First-principles data

| Crystal | Case | Method | Remark | Formation energy relative to the bulk β (C2/m) phase and gas-phase H2O at 0 K [meV per cation] | Energy of the bulk phase the film was cut from, relative to β (C2/m) [meV per cation] |
|---|---|---|---|---|---|
| a free-standing (10-10) film of 10 cation layers cut from α (corundum, R-3c) Ga2O3 | indexed on a 5.0 × 5.0 × 13.4 Å cell, with 3 H2O taken up on each face per 67 Å² cell | LDA on r2SCAN+rVV10 geometries | not checked against measurements | 74.1 | -6.1 |